Simulation summary

a single W adatom at a B step (with a triangular microfacet) of Re(0001) by transition-state theory on r²SCAN+rVV10 (remark: this method missed its lab check on barriers) → jump rate per path parallel to the step at its foot, 25 °C 26000 s⁻¹, jump rate per path parallel to the step at its foot, 100 °C 1e+06 s⁻¹, jump rate per path parallel to the step at its foot, 250 °C 6.3e+07 s⁻¹, jump rate per path parallel to the step at its foot, 400 °C 6.3e+08 s⁻¹
4H-SiC [No. 186], v(Si)-Ti(Si), on the hexagonal site of Si and the quasi-cubic site of Si, net spin 2 μB at charge -2 and 1 μB at charge -3 by HSE06 (remark: such barriers missed their lab check, and real ones can be far lower) → Marcus activation energy for electron capture by the defect in charge state -2 0.02 eV